First-principles data

crystal & system & method & remark & ²H quadrupole coupling constant C_Q [MHz] & EFG tensor asymmetry \\
\hline
amorphous InGaZnO4 (cooled at 3 K/ps) & H atom (of a hydroxyl; nearest O at 0.979 and 2.00 Å; its O has Ga at 1.94 Å (which has 4 O), Zn at 2.08 Å (4 O), In at 2.46 Å (5 O)) at interstitial H (charge -1; as a hydroxyl; nearest metals Ga at 2.4 Å, In at 2.4 Å, Zn at 2.4 Å, In at 2.7 Å and Ga at 3.4 Å) & DFT (r2SCAN) & such values missed their lab check, which had only other elements; a learned potential made the glass; metals trap two of the electrons, and in HSE06 such forms are almost never as stable as charge +1; includes a lasting rearrangement of the glass & 0.255 & 0.01 \\
amorphous 1:2:1 indium-gallium-zinc oxide & H atom (of a hydroxyl; nearest O at 1.001 and 1.65 Å; its O has Ga at 1.87 Å (which has 4 O), In at 2.13 Å (5 O)) at interstitial H (charge +1; as a hydroxyl; nearest metals In at 2.5 Å, Ga at 2.5 Å, In at 2.6 Å, Ga at 3.0 Å and Ga at 3.0 Å) & LAK on r2SCAN geometries & such values missed their lab check, which had only other elements; a learned potential made the glass; includes a lasting rearrangement of the glass & 0.190 & 0.16 \\
amorphous InZnO_x (In/Zn = 5/1) & H atom (of a hydroxyl; nearest O at 0.966 and 2.24 Å; its O has Zn at 2.03 Å (which has 5 O), In at 2.15 Å (5 O), In at 2.30 Å (6 O)) at an O vacancy holding two H (charge +2; as one H on metal and a hydroxyl; the missing O was bonded to 4 In and 1 Zn; nearest metals Zn at 2.0 Å, In at 2.3 Å, In at 2.6 Å, In at 2.7 Å and In at 2.8 Å) & LAK on r2SCAN geometries & such values missed their lab check, which had only other elements; a learned potential made the glass & 0.298 & 0.01 \\
a-Ga$_{2}$O$_{3}$ & H atom (neighbours Ga at 1.52 Å (which has 3 O); nearest O at 2.41 and 2.46 Å) at interstitial H (charge -1; as H on metal; nearest metals Ga at 1.5 Å, Ga at 2.3 Å, Ga at 3.0 Å, Ga at 3.4 Å and Ga at 3.5 Å) & DFT (r2SCAN) & such values missed their lab check, which had only other elements; a learned potential made the glass; usually not the lowest form at this charge; includes a lasting rearrangement of the glass & 0.095 & 0.04 \\
amorphous 1:3:6 indium-gallium-zinc oxide & H atom (neighbours Zn at 1.64 Å (which has 3 O), Zn at 1.69 Å (3 O); nearest O at 2.43 and 2.52 Å) at interstitial H (charge -1; as H on metal; nearest metals Zn at 1.6 Å, Zn at 1.7 Å, Ga at 2.3 Å, Zn at 2.9 Å and Zn at 3.0 Å) & LAK on r2SCAN geometries & such values missed their lab check, which had only other elements; a learned potential made the glass; usually not the lowest form at this charge & 0.053 & 0.87 \\
amorphous In-Ga-Zn oxide (In:Ga:Zn = 3:1:2) & H atom (neighbours Ga at 1.73 Å (which has 3 O), Zn at 1.79 Å (3 O); nearest O at 2.71 and 2.75 Å) at an O vacancy holding one H (charge -1; as H on metal; the missing O was bonded to 1 In, 1 Ga and 2 Zn; nearest metals Zn at 1.9 Å, Ga at 1.9 Å, Zn at 2.4 Å, In at 3.2 Å and Ga at 3.4 Å) & DFT (r2SCAN) & such values missed their lab check, which had only other elements; a learned potential made the glass; it may ionize in a larger cell; metals trap two of the electrons, and in HSE06 such forms are almost never as stable as charge +1 & 0.044 & 0.58 \\
amorphous In2O3 & H atom (neighbours In at 1.98 Å (which has 5 O), In at 2.18 Å (5 O); nearest O at 2.75 and 2.85 Å) at an O vacancy holding one H (charge +1; as H on metal; the missing O was bonded to 3 In; nearest metals In at 2.0 Å, In at 2.2 Å, In at 2.5 Å, In at 3.2 Å and In at 3.7 Å) & HSE06 on r2SCAN geometries & such values missed their lab check, which had only other elements; a learned potential made the glass & 0.027 & 0.85 \\
amorphous 3:2:1 indium-gallium-zinc oxide & H atom (of a hydroxyl; nearest O at 0.985 and 1.75 Å; its O has In at 2.15 Å (which has 6 O), In at 2.19 Å (5 O), Zn at 2.42 Å (5 O)) at interstitial H (charge +1; as a hydroxyl; nearest metals In at 2.4 Å, In at 2.6 Å, Ga at 2.6 Å, Ga at 2.6 Å and Zn at 2.7 Å) & DFT (r2SCAN) & such values missed their lab check, which had only other elements; a learned potential made the glass & 0.232 & 0.07 \\
amorphous InGaO_x (In/Ga = 1/2) & H atom (of a hydroxyl; nearest O at 0.978 and 1.93 Å; its O has Ga at 2.09 Å (which has 5 O), In at 2.22 Å (6 O), Ga at 2.30 Å (5 O)) at interstitial H (charge -1; as a hydroxyl; nearest metals Ga at 2.5 Å, In at 2.6 Å, Ga at 2.6 Å, In at 2.8 Å and Ga at 2.9 Å) & LAK on r2SCAN geometries & such values missed their lab check, which had only other elements; a learned potential made the glass; metals trap two of the electrons, and in HSE06 such forms are almost never as stable as charge +1; includes a lasting rearrangement of the glass & 0.254 & 0.08 \\
amorphous InGaO_x (In/Ga = 3/1) & H atom (neighbours Ga at 1.76 Å (which has 4 O), In at 1.86 Å (4 O); nearest O at 2.58 and 2.61 Å) at an O vacancy holding one H (charge +1; as H on metal; the missing O was bonded to 1 In and 2 Ga; nearest metals Ga at 2.1 Å, In at 2.3 Å, Ga at 2.7 Å, Ga at 3.3 Å and In at 3.5 Å) & HSE06 on r2SCAN geometries & such values missed their lab check, which had only other elements; a learned potential made the glass & 0.047 & 0.80 \\
amorphous InZnO_x (In/Zn = 1/1) & H atom (neighbours Zn at 1.65 Å (which has 4 O), Zn at 1.81 Å (4 O); nearest O at 2.47 and 2.47 Å) at interstitial H (charge -1; as H on metal; nearest metals Zn at 1.7 Å, Zn at 1.8 Å, In at 2.8 Å, Zn at 2.9 Å and Zn at 3.1 Å) & DFT (r2SCAN) & such values missed their lab check, which had only other elements; a learned potential made the glass; usually not the lowest form at this charge & 0.064 & 0.10 \\
amorphous 2:2:1 indium-gallium-zinc oxide & H atom (neighbours In at 1.89 Å (which has 5 O), In at 1.92 Å (5 O); nearest O at 2.62 and 2.69 Å) at interstitial H (charge -1; as H on metal; nearest metals In at 1.9 Å, In at 1.9 Å, Zn at 3.0 Å, Ga at 3.3 Å and In at 3.4 Å) & DFT (r2SCAN) & such values missed their lab check, which had only other elements; a learned potential made the glass; usually not the lowest form at this charge & 0.060 & 0.20 \\
amorphous In-Ga oxide (In:Ga = 1:1) & H atom (neighbours Ga at 1.61 Å (which has 3 O), Ga at 1.97 Å (5 O); nearest O at 2.42 and 2.55 Å) at interstitial H (charge -1; as H on metal; nearest metals Ga at 1.6 Å, Ga at 2.0 Å, Ga at 2.8 Å, In at 3.2 Å and In at 3.2 Å) & DFT (r2SCAN) & such values missed their lab check, which had only other elements; a learned potential made the glass; usually not the lowest form at this charge & 0.068 & 0.21 \\
amorphous 2:1:1 indium-gallium-zinc oxide & H atom (of a hydroxyl; nearest O at 0.985 and 1.67 Å; its O has Ga at 1.94 Å (which has 5 O), In at 2.20 Å (6 O)) at interstitial H (charge -1; as a hydroxyl; nearest metals Ga at 2.5 Å, Ga at 2.6 Å, In at 2.7 Å, In at 2.7 Å and In at 2.8 Å) & DFT (r2SCAN) & such values missed their lab check, which had only other elements; a learned potential made the glass; metals trap two of the electrons, and in HSE06 such forms are almost never as stable as charge +1; includes a lasting rearrangement of the glass & 0.220 & 0.04 \\
amorphous In-Ga-Zn oxide (In:Ga:Zn = 1:4:1) & H atom (of a hydroxyl; nearest O at 0.963 and 2.15 Å; its O has Ga at 1.90 Å (which has 5 O), Ga at 2.00 Å (6 O)) at interstitial H (charge -1; as a hydroxyl; nearest metals Ga at 2.4 Å, Ga at 2.4 Å, Ga at 2.5 Å, In at 2.7 Å and In at 2.9 Å) & LAK on r2SCAN geometries & such values missed their lab check, which had only other elements; a learned potential made the glass; metals trap two of the electrons, and in HSE06 such forms are almost never as stable as charge +1; includes a lasting rearrangement of the glass & 0.296 & 0.06 \\
amorphous InZnO_x (In/Zn = 1/3) & H atom (of a hydroxyl; nearest O at 0.970 and 2.19 Å; its O has Zn at 2.04 Å (which has 5 O), Zn at 2.10 Å (4 O), In at 2.32 Å (6 O)) at interstitial H (charge +1; as a hydroxyl; nearest metals Zn at 2.4 Å, Zn at 2.4 Å, Zn at 2.4 Å, In at 2.5 Å and In at 2.7 Å) & LAK on r2SCAN geometries & such values missed their lab check, which had only other elements; a learned potential made the glass & 0.283 & 0.04 \\
amorphous 4:2:3 indium-gallium-zinc oxide & H atom (neighbours Zn at 1.70 Å (which has 4 O), Zn at 1.71 Å (3 O); nearest O at 2.77 and 2.99 Å) at an O vacancy holding one H (charge +1; as H on metal; the missing O was bonded to 1 In, 1 Ga and 2 Zn; nearest metals Zn at 1.9 Å, Zn at 2.0 Å, Ga at 2.9 Å, Ga at 3.0 Å and In at 3.7 Å) & DFT (r2SCAN) & such values missed their lab check, which had only other elements; a learned potential made the glass; includes a lasting rearrangement of the glass & -0.039 & 0.72 \\
amorphous 1:1:2 indium-gallium-zinc oxide & H atom (neighbours Ga at 1.56 Å (which has 3 O), Zn at 2.06 Å (4 O); nearest O at 2.29 and 2.68 Å) at interstitial H (charge -1; as H on metal; nearest metals Ga at 1.6 Å, Zn at 2.1 Å, Ga at 2.6 Å, Zn at 2.7 Å and Ga at 3.1 Å) & DFT (r2SCAN) & such values missed their lab check, which had only other elements; a learned potential made the glass; usually not the lowest form at this charge & 0.085 & 0.08 \\
amorphous In-Ga-Zn oxide (In:Ga:Zn = 1:3:2) & H atom (neighbours Ga at 1.55 Å (which has 3 O); nearest O at 2.49 and 2.52 Å) at an O vacancy holding one H (charge -1; as H on metal; the missing O was bonded to 2 Ga and 1 Zn; nearest metals Zn at 1.2 Å, Ga at 1.8 Å, Ga at 2.2 Å, Zn at 3.1 Å and Zn at 3.6 Å) & LAK on r2SCAN geometries & such values missed their lab check, which had only other elements; a learned potential made the glass; metals trap two of the electrons, and in HSE06 such forms are almost never as stable as charge +1; includes a lasting rearrangement of the glass & 0.080 & 0.09 \\